{"compound": "Cd2TiSnO6", "space_group": "#146", "method": "AM05", "remark": "doubtful: it includes the strain energy of another functional's geometry", "mixing energy relative to CdTiO3 and CdSnO3 in the R-3 structure [meV atom⁻¹]": 27.31}